Computed values

AgMg2InSe4 in I-42m, Ag vacancy
functional: r2SCAN+rVV10 with HSE06 band edges
remark: further charges may be stable
transition level above valence band (0/-1): 0.42 eV
transition level below conduction band (0/-1): 1.79 eV

chalcopyrite silver gallium selenide, F_{Se}
functional: r2SCAN+rVV10 with HSE06 band edges
transition level above valence band (+1/-1): 1.01 eV
transition level below conduction band (+1/-1): 0.43 eV

BeCdS2 in Pna21, Al_{Be}
functional: HSE06
remark: further charges may be stable
transition level above valence band (+1/-1): 3.52 eV
transition level below conduction band (+1/-1): 0.07 eV

Zn4P6N12S in I-43m, F on S's site
functional: DD-RSH-CAM
remark: further charges may be stable
transition level above valence band (+1/-1): 4.38 eV
transition level below conduction band (+1/-1): 2.46 eV
transition level above valence band (-1/-3): 6.09 eV
transition level below conduction band (-1/-3): 0.76 eV

quartz (silica) in P3221, S_{O}-K_{i} associate
functional: HSE06
remark: S_O–K_i(+1) is lower with its parts further apart; the host may rearrange around S_O–K_i(-1)
transition level above valence band (+1/-1): 6.25 eV
transition level below conduction band (+1/-1): 1.53 eV

Ga2Te5 (digallium pentatelluride) in Cmc21, I_{Te}, site 4a at 0 0.14 0.57
functional: r2SCAN+rVV10 with HSE06 band edges
transition level above valence band (+1/-1): 1.04 eV
transition level below conduction band (+1/-1): 0.20 eV

C6H5Cu2N5 in P21/c, N vacancy, site 4e at 0.36 0.67 0.88
functional: DD-RSH-CAM
transition level above valence band (+1/0): 1.13 eV
transition level below conduction band (+1/0): 3.75 eV
transition level above valence band (0/-1): 3.61 eV
transition level below conduction band (0/-1): 1.28 eV

CdGa4P4S in R3m, F on S's site
functional: HSE06
remark: further charges may be stable
transition level above valence band (+1/-1): 1.32 eV
transition level below conduction band (+1/-1): 1.04 eV

BaSi7P10 in P1, interstitial Ba
functional: HSE06
remark: further charges may be stable
transition level above valence band (+2/+1): 1.27 eV
transition level below conduction band (+2/+1): 0.11 eV
transition level above valence band (+1/0): 1.35 eV
transition level below conduction band (+1/0): 0.03 eV

wurtzite aluminum nitride, Ge_{Al}-Zn_{Al} associate
functional: r²SCAN
transition level above valence band (+1/0): 0.06 eV
transition level above valence band (0/-2): 4.59 eV

BeSe4Zn3 in I-42m, Vac_{Se}
functional: r2SCAN with HSE06 band edges
transition level above valence band (+2/0): 1.25 eV
transition level below conduction band (+2/0): 1.73 eV
transition level above valence band (0/-2): 2.57 eV
transition level below conduction band (0/-2): 0.40 eV

Mg3ZnO4 in P4/mmm, N on O's site, site 1d at 0.5 0.5 0.5
functional: HSE06
transition level above valence band (+1/0): 0.55 eV
transition level below conduction band (+1/0): 3.97 eV
transition level above valence band (0/-1): 1.24 eV
transition level below conduction band (0/-1): 3.28 eV

GeLi2S4Sr in I-42m, Vac_{Ge}
functional: HSE06
remark: further charges may be stable
transition level above valence band (+2/0): 1.61 eV
transition level below conduction band (+2/0): 1.64 eV
transition level above valence band (0/-2): 1.62 eV
transition level below conduction band (0/-2): 1.62 eV
transition level above valence band (-2/-4): 2.97 eV
transition level below conduction band (-2/-4): 0.27 eV

topaz-type Al2F2GeO4, Sb_{Ge}
functional: HSE06
transition level above valence band (+1/0): 4.28 eV
transition level below conduction band (+1/0): 2.19 eV
transition level above valence band (0/-1): 4.49 eV
transition level below conduction band (0/-1): 1.98 eV

hexagonal lanthanum oxide, N_{O}-Sr_{La} associate
functional: HSE06
remark: the host may rearrange around N_O–Sr_La(+1)
transition level above valence band (+1/-1): 2.16 eV
transition level below conduction band (+1/-1): 3.14 eV

beta-silicon nitride, P_{Si}-Si_{N} associate
functional: r²SCAN
remark: P_Si–Si_N(-2) can rearrange into a lower defect; some electrons of P_Si–Si_N(-3) may be the host's own; P_Si–Si_N can rearrange into a lower defect
transition level above valence band (-2/-3): 4.63 eV

MgCd4S5 in R3m, Li on Cd's site, site 3a at 0 0 0.8
functional: r2SCAN+rVV10 with HSE06 band edges
transition level above valence band (0/-1): 0.42 eV
transition level below conduction band (0/-1): 1.97 eV

CsNaO3Ti in Cmcm, Mg_{Na}
functional: HSE06
remark: further charges may be stable
transition level above valence band (+1/0): 4.52 eV
transition level below conduction band (+1/0): 0.64 eV

CsLiHgTe2 in I-4m2, Hg on Li's site
functional: HSE06
remark: further charges may be stable
transition level above valence band (+1/0): 1.49 eV
transition level below conduction band (+1/0): 0.01 eV

AlNOZn in Pmc21, Vac_{Zn}
functional: r2SCAN with HSE06 band edges
transition level above valence band (-1/-2): 2.40 eV
transition level below conduction band (-1/-2): 1.05 eV

Sr2Al2O5 in Ima2, interstitial Al
functional: r2SCAN with HSE06 band edges
remark: further charges may be stable
transition level above valence band (+3/+1): 3.60 eV
transition level below conduction band (+3/+1): 0.97 eV

RbPt2S3 in R-3m, As on S's site
functional: HSE06
transition level above valence band (+1/0): 0.46 eV
transition level below conduction band (+1/0): 1.71 eV
transition level above valence band (0/-1): 1.04 eV
transition level below conduction band (0/-1): 1.13 eV

Hf7O16Ti in P1, Vac_{Ti}
functional: r2SCAN with HSE06 band edges
transition level above valence band (+1/0): 1.09 eV
transition level below conduction band (+1/0): 3.66 eV
transition level above valence band (0/-1): 1.58 eV
transition level below conduction band (0/-1): 3.17 eV
transition level above valence band (-3/-4): 1.90 eV
transition level below conduction band (-3/-4): 2.84 eV

LiBeN2H5F4 (lithium hydrazinium fluoroberyllate) in Pna21, S_{F}, site 4a at 0.2 0.89 0.8
functional: DD-RSH-CAM
remark: further charges may be stable
transition level above valence band (+1/-1): 5.48 eV
transition level below conduction band (+1/-1): 5.70 eV